In7 Pt2 Zr1 (I4/mmm) by r²SCAN -> bulk modulus B0 97 GPa
In1 N1 Zr3 (Cmcm) by r²SCAN+rVV10 -> bulk modulus B0 139 GPa